DFT results

crystal & symmetry & system & theory & substitution energy [eV] \\
\hline
Pd5Al3 & Pbam & Cd substituting for Pd (next to 6 Al and 7 Pd), 1 in 20 & PBEsol & 1.79 \\